Computed values

With r2SCAN+rVV10, we obtain for MoCl5 adsorbed on a full inhibitor layer of bis(dimethylamino)dimethylsilane (bound by SiMe2(NMe2)2 + H* → SiC4H12N* + C2H7N; 2.1 per nm²), less one molecule per cell, on amorphous SiO2 with 4.1×10¹⁴ OH/cm² (lateral cell area: 1.45 nm²) (remark: not checked against measurements; a better pose may have been missed; one patch of a glass that a learned potential made; the reference layer relaxed to a lower form; the slab has a lower form) a molecular adsorption energy (negative if bound) of -0.81 eV.